Simulation summary

HISS gives the (11-20) HCoOCl surface (P6_3mc, hexagonal) (thickness t = 8.2 Å) an electron affinity χ of 2.76 eV.
HSE06 gives the (001) ZnMoO4 surface (P2/c, monoclinic) (thickness t = 7.3 Å) an electron affinity χ of 4.73 eV.
r2SCAN+D3(BJ)-ATM predicts that the (100) ordered Cd0.8Hg0.2Te surface (I-4m2, tetragonal) (thickness t = 9.2 Å) has an electron affinity χ of 3.92 eV.
HSEsol gives the (10-10) Ca2CdO3 surface (P-3m1, trigonal) (thickness t = 8.8 Å) an electron affinity χ of 2.28 eV.
r2SCAN+D4 gives the (11-20) InAuSb2 surface (P3m1, trigonal) (thickness t = 6.4 Å) an electron affinity χ of 4.67 eV.
HSEsol predicts that the (11-20) CaZnOS surface (P6_3mc, hexagonal) (thickness t = 3.7 Å) has an electron affinity χ of 2.05 eV.
vdW-DF3-opt1 gives the (100) Cu2SiSe3 surface (Cmc2_1, orthorhombic) (thickness t = 5.7 Å) an electron affinity χ of 4.00 eV.
HSE06 predicts that the (001) K2TlVSe4 surface (I-42m, tetragonal) (thickness t = 11.4 Å) has an electron affinity χ of 4.02 eV.